r²SCAN predicts that Os3Sn7 (Im-3m) has a net magnetic moment μ of 0.00 μ_B/atom.

r²SCAN predicts that WCdBa2O6 (I4/m, No. 87) has an effective mass of electrons of 2.01 mₑ.

r²SCAN gives Li2CaO2 (P-3m1) an effective mass of electrons of 0.87 mₑ.

r2SCAN+rVV10 predicts that ordered Sc0.75Ga0.25N (Pm-3m, No. 221) has a mass per unit volume of 4.95 g/cm3, an energy relative to competing phases of 178 meV/atom and a cohesion energy of 6.05 eV/atom.

r2SCAN+rVV10 predicts that Ga2GeTe (I-42d, No. 122) has an atomic volume of 26.2 Å³/atom.

r²SCAN predicts that WMoBC (Cmcm) has a calculated band gap Eg of 0.00 eV.

r2SCAN+rVV10 gives ThBC (C2/m, No. 12) a mass per unit volume of 9.34 g/cm3, an energy relative to competing phases of 6 meV/atom, a cohesion energy of 7.37 eV/atom and a total DOS at the Fermi energy of 0.36 per eV per atom. In experiments on ThBC (P4122), the density is 9.47 g/cm³ (from unit cell).

r²SCAN predicts that KBC4N4 (I41/a, No. 88) has an E_form of -0.03 eV/atom.